First-principles data

Co2NbGa [P63/mmc] | r2SCAN | states at the Fermi level per eV per atom of its element (Co 3d): 0.28 | states at the Fermi level per eV per atom of its element (Nb 4d): 0.33 | states at the Fermi level per eV per atom of its element (Ga 4s): 0.008 | states at the Fermi level per eV per atom of its element (Ga 4p): 0.12
RhBiSb [P21/c], 121Sb Mössbauer parameters | r2SCAN | isomer shift against InSb (Sb): -0.35 mm/s | quadrupole coupling (Sb): 8.44 mm/s | field gradient Vzz (Sb): -19.3 ×10²¹ V/m² | field gradient's asymmetry (Sb): 0.58
C8H4F4N2O4 [C2/c] | r2SCAN+rVV10 shifted to the HSE06 gap | refractive index at long wavelengths: 1.70 | electronic permittivity: 2.89 | refractive index at 589 nm: 1.74 | birefringence at long wavelengths: 0.238 | birefringence at 589 nm: 0.265 | Abbe number: 26
Tl4SiSe4 [C2/c] | r2SCAN+rVV10 shifted to the HSE06 gap | refractive index at 589 nm (along a): 3.66 | refractive index at 589 nm (along b): 3.82 | refractive index at 589 nm (perpendicular to the ab plane): 3.93